{"compound": "InGaZnO4 with an amorphous structure", "system": "O atom (bonded to 2 In, 1 Ga and 1 Zn; 2.90 Å from the defect) at an O vacancy (charge 0; the missing O was bonded to 2 In and 1 Ga; nearest metals Ga at 1.7 Å, In at 1.9 Å, In at 2.7 Å, In at 3.5 Å and In at 3.6 Å)", "method": "LAK on r2SCAN geometries", "remark": "such values missed their lab check; a learned potential made the glass", "¹⁷O quadrupole coupling constant (C_Q) [MHz]": 2.78}
{"compound": "amorphous indium gallium zinc oxide with an atomic ratio of In:Ga:Zn = 2:1:1", "system": "O atom (bonded to 1 In, 1 Ga and 1 Zn; 3.12 Å from the defect) at an O vacancy holding one H (charge +1; as H on metal; the missing O was bonded to 2 In and 2 Zn; nearest metals Zn at 1.8 Å, Zn at 2.0 Å, In at 2.3 Å, In at 2.6 Å and Ga at 3.4 Å)", "method": "r2SCAN meta-GGA", "remark": "such values missed their lab check; a learned potential made the glass", "¹⁷O quadrupole coupling constant (C_Q) [MHz]": 3.50, "quadrupolar asymmetry": 0.89}